Computed values

rev-vdW-DF2 gives the reaction Ru(C2H5)Cp(CO)2* → Ru(C2H5)Cp(CO)* + CO* on Ru(0001) a stretched Ru-C bond length in the TS geometry (bond breaking) of 2.33 angstrom, an abs(ν_imag) at the TS, rigid slab of 65 cm⁻¹, a net Bader charge of the adsorbate at the transition state of -0.64 e and a zero-point energy correction to the forward activation energy of -0.04 eV.